Q: What does DFT (r2SCAN) give for tetragonal Ag1 Mg4 Pd1 (space group No. 123)?
A: The avg. Bader charge (Mg) is 1.40 e, the avg. Bader charge (Pd) is -3.05 e and the avg. Bader charge (Ag) is -2.54 e.

Q: What does DFT (r2SCAN) give for Fe2Pd5Pt5 (space group C2/m)?
A: The shear modulus G is 76.8 GPa, the Young's modulus (Y) is 206 GPa, the Poisson ratio is 0.34, the mass per unit volume is 15.2 g/cm3, the bulk modulus (K) is 217 GPa and the universal anisotropy index (5G_V/G_R + K_V/K_R − 6) is 0.82.